Calculated properties

Crystal	Symmetry	Functional	Volume per atom [A^3/atom]
rhombohedral Au1 K1 Zn2	R-3m	DFT-LDA	24